Calculated properties

Task: estimate the r2SCAN ΔSCF on r2SCAN+rVV10 geometries result for a surface Ga atom (bonded to 3 N, and to Cl of the adsorbate; 0.1 Å below the adsorbate-free surface's top heavy atom; one of 2 alike) beside intact adsorbed TiCl4 on clean GaN(101̄0) slab (coverage 1.01 × 10¹⁴ cm⁻²) (remark: its lab check passed, but had no case like this; partly dissociated, with a bond stretched by over 18%).
Answer: ΔBE(Ga 2p3/2) vs. the substrate peak 0.97 eV, Ga 2p3/2 CLS in the initial-state approximation, relative to the substrate peak 0.91 eV and final-state contribution to the Ga 2p3/2 core-level shift relative to the substrate peak 0.06 eV

Q: What does HSE06 ΔSCF on r2SCAN+rVV10 geometries give for a surface Ga atom (bonded to 3 O, and to C of the adsorbate; 0.1 Å above the adsorbate-free surface's top heavy atom) beside intact adsorbed acetylacetone (enol) on clean (010) surface of β-Ga₂O₃ (coverage 0.73 × 10¹⁴ cm⁻²) (remark: its lab check passed, but had no case like this; the surface is metastable, as it has a lower form; at best metastable, as a reacted form is lower; a bond of the surface opens)?
A: The ΔBE(Ga 2p3/2) vs. the substrate peak is -0.40 eV.

Q: What does PBEsol ΔSCF on r2SCAN+rVV10 geometries give for a surface Ga atom (bonded to 3 As, and to N of the adsorbate; 0.6 Å below the adsorbate-free surface's top heavy atom) beside intact adsorbed N2H4 on clean In₀.₅Ga₀.₅As(110) slab (coverage 0.69 × 10¹⁴ cm⁻²) (remark: its lab check passed, but had no case like this; the alloy is an ordered stand-in)?
A: The ΔBE(Ga 2p3/2) vs. the substrate peak is -0.03 eV.

Q: What does r2SCAN ΔSCF on r2SCAN+rVV10 geometries give for a surface Ga atom (bonded to 3 As, and to N of the adsorbate; 0.4 Å below the adsorbate-free surface's top heavy atom) beside intact adsorbed NH3 on clean GaAs(110) slab (coverage 0.74 × 10¹⁴ cm⁻²) (remark: its lab check passed, but had no case like this)?
A: The ΔBE(Ga 2p3/2) vs. the substrate peak is 0.08 eV, the Ga 2p3/2 CLS in the initial-state approximation, relative to the substrate peak is -0.25 eV and the final-state contribution to the Ga 2p3/2 core-level shift relative to the substrate peak is 0.33 eV.

Task: estimate the r2SCAN ΔSCF on r2SCAN+rVV10 geometries result for a Ga atom (bonded to 2 C and Cl, and to O of the surface) of intact adsorbed GaMe2Cl on (101) surface of α-cristobalite SiO₂ with a single-silanol density of 4.9 nm⁻² (coverage 0.61 × 10¹⁴ cm⁻²) (remark: not checked against measurements).
Answer: core-level Ga 2p3/2 binding-energy shift (relative to Ga bonded to 2 C and Cl in gaseous GaMe2Cl) -1.07 eV, initial-state part of the Ga 2p3/2 shift (relative to Ga bonded to 2 C and Cl in gaseous GaMe2Cl) -0.37 eV and final-state (screening) part of the Ga 2p3/2 shift (relative to Ga bonded to 2 C and Cl in gaseous GaMe2Cl) -0.70 eV

Q: What does HSE06 ΔSCF on r2SCAN+rVV10 geometries give for a Ga atom (bonded to 3 C, and to O of the surface) of intact adsorbed GaMe3 on amorphous Si₂N₂O with surface densities of 1.7 NH₂, 3.4 OH and 3.4 NH per nm² (coverage 0.85 × 10¹⁴ cm⁻²) (remark: not checked against measurements; one small patch, and a learned potential made the glass; the surface is metastable, as it has a lower form)?
A: The Ga 2p3/2 binding energy minus that of Ga bonded to 3 C in gaseous trimethylgallium is -1.88 eV.

Q: What does r2SCAN ΔSCF on r2SCAN+rVV10 geometries give for a Ga atom (in C4H12GaN2; bonded to 2 N, and to 2 O of the surface) of the adsorbed product of the step O-H* + Ga(NMe2)3 → O-Ga(NMe2)2* + HNMe2 on hydroxylated monoclinic HfO₂(1̄11) surface (2.3 terminal OH/nm², 2.3 bridging OH/nm²) (coverage 0.76 × 10¹⁴ cm⁻²) (remark: not checked against measurements; the product may have lower forms)?
A: The core-level Ga 2p3/2 binding-energy shift (relative to Ga bonded to 3 N in gaseous Ga(NMe2)3) is -0.36 eV, the initial-state part of the Ga 2p3/2 shift (relative to Ga bonded to 3 N in gaseous Ga(NMe2)3) is 0.59 eV and the final-state (screening) part of the Ga 2p3/2 shift (relative to Ga bonded to 3 N in gaseous Ga(NMe2)3) is -0.95 eV.

Task: estimate the PBEsol ΔSCF on r2SCAN+rVV10 geometries result for a surface Ga atom (bonded to 3 O, and to N of the adsorbate; 2.6 Å below the adsorbate-free surface's top heavy atom) beside the adsorbed product of the step Hf(NMe2)3* → Hf(NMe2)2* + NMe2* (earlier: Hf(NMe2)4 dissociates at its bond to NMe2) on bare a-InGaZnO₄ (coverage 0.86 × 10¹⁴ cm⁻²) (remark: its lab check passed, but had no case like this; one small patch, and a learned potential made the glass; the product may have lower forms).
Answer: ΔBE(Ga 2p3/2) vs. the substrate peak 0.25 eV